DFT results

YCoGa5 [P4/mmm], (001) surface
functional: r²SCAN
remark: on the YGa side of (001), with the saddle 0.13 eV below the gas
DFT-r2SCAN reaction barrier for H₂O dissociation starting from the free molecule and clean surface: 0.00 eV

monoclinic calcium zirconium titanium oxide (Ca₂ZrTiO₆) [P2₁/m]
functional: r²SCAN
calculated band gap Eg: 3.34 eV

monoclinic La₄Ga₂Sn₅ intermetallic [P2/m]
functional: r²SCAN
volume: 28.6 Å³ per atom

tetragonal hafnium tantalum nitride (HfTa₂N) [P4/nmm], (1 1 0) surface
functional: the study of adsorption in HSE06 (starting from r²SCAN's structures)
DFT-HSE06 adsorption energy of atomic hydrogen: -1.296 eV

Ag2AlBS4 [I-4]
functional: B3LYP
calculated band gap Eg: 3.39 eV

hexagonal niobium indium aluminum carbide (Nb₄InAlC₂) [P-6m2]
functional: r²SCAN
volume: 15.2 Å³ per atom

orthorhombic As1 K2 P2(1 1 1) [Fmmm]
functional: band alignment in G0W0 (on r²SCAN's bands)
G0W0 ionization potential: 3.51 eV
EA (G0W0): 1.82 eV
Ev(InP) − Ev (G0W0, lowest-energy facet): -2.47 eV
lower of the electron and hole barriers from InP (G0W0): -2.47 eV
E_CBM − E_CBM(InP) for the most stable facet in G₀W₀: 2.72 eV

LaSc2O4 [Cmcm]
functional: r²SCAN
volume: 12.7 Å³ per atom

triclinic CdC₂O₂N₂H₆I₂ [P-1]
functional: r²SCAN+rVV10
mass density: 3.37 g/cm^3
energy relative to competing phases: 87 meV atom⁻¹
cohesive energy per atom: 3.86 eV atom⁻¹

cubic zirconium tantalum oxide (Zr₃TaO) [Pm-3m]
functional: r²SCAN
volume: 18.0 Å³ per atom

orthorhombic lanthanum cobalt carbide (La₂CoC) [Immm]
functional: r²SCAN+rVV10
volume: 24.3 Å³ per atom

rhombohedral Al1 Sb1 Te1 Zn1 [R3m]
functional: HSE06
calculated minimum direct band gap: 2.05 eV

tetragonal barium samarium iron telluride (BaSm₂FeTe₅) [I4/mcm]
functional: r²SCAN
volume: 31.9 Å³ per atom

Ta12Al3BC8 [P-62m], no spin
functional: r²SCAN
mass density: 12.72 g/cm^3
cohesive energy per atom: 7.89 eV atom⁻¹
density of states at the Fermi level: 0.271 per eV per atom

KGe3As3 [Pnma]
functional: r²SCAN+rVV10
volume: 25.2 Å³ per atom

monoclinic cesium uranium vanadium oxide (CsUVO₆) [P2₁/c]
functional: r²SCAN+rVV10
shear modulus G: 24 GPa
E: 60 GPa

orthorhombic barium phosphide (Ba₅P₄) [Pnma]
functional: r²SCAN
high-frequency dielectric constant: 8.34

rhombohedral As2 S4 Sn3 Te2 [R-3m]
functional: HSE06
calculated minimum direct band gap: 0.23 eV

tetragonal thorium oxytelluride(0 0 1) [P4/nmm]
functional: r²SCAN
surface energy σ: 0.06 J m⁻²

petzite (Ag₃AuTe₂), neutral Ag vacancy defect, Ag-rich
functional: r²SCAN+rVV10
E_form: 0.31 eV

orthorhombic F24 Mn16 O3 Te1 [I222]
functional: r²SCAN+U
volume: 13.1 Å³ per atom

Lu17Al6WO36 [P1]
functional: PBE0
volume: 12.4 Å³ per atom

ZnSiO3 [Ibam]
functional: HSE06
calculated band gap Eg: 5.39 eV

hexagonal scandium tantalum nitride (ScTaN₂) [P6₃/mmc], (10-10) surface
functional: the study of adsorption in HSE06+D4 (starting from r²SCAN's structures)
ΔE_ads of H (HSE06-D4): -1.18 eV
ΔE_ads of Cl (HSE06-D4): -3.14 eV
E_ads(H) − E_ads(Cl) (HSE06+D4): 1.96 eV

orthorhombic barium aluminum phosphide (Ba₃AlP₃) [Cmce]
functional: r²SCAN+rVV10
calculated band gap Eg: 0.91 eV

monoclinic gadolinium molybdenum oxide (GdMoO₅) [P2₁/c]
functional: r²SCAN
mass density: 5.32 g/cm^3
energy relative to competing phases: 53 meV atom⁻¹
cohesive energy per atom: 6.01 eV atom⁻¹

orthorhombic hafnium rhodium germanide (HfRhGe) [Pnma], (1 0 1) surface
functional: r²SCAN
surface energy σ: 1.94 J m⁻²

orthorhombic platinum iridium oxide (PtIrO₄) [Cmmm]
functional: r²SCAN
remark: the magnetic order is undecided
net magnetic moment μ: 0.00 μB per atom

monoclinic Ag1 Ga1 Se1 Te1 [Cc]
functional: HSE06
calculated band gap Eg: 1.25 eV

MgPd2Au [I4/mmm], (116) surface
functional: r²SCAN
electron work function: 4.49 eV

Co2CuSn [I4/mmm]
functional: r²SCAN
volume: 13.3 Å³ per atom

tetragonal Cr1 Cu24 S32 Sn3 W4 [I-42m]
functional: r²SCAN
remark: the magnetic order is undecided
highest magnetic moment on any atom: 2.16 Bohr magnetons
magnetisation μ0M: 0.00 T
magnetic energy difference ΔE = E_other − EFM (lowest-energy other order): -1 meV per magnetic atom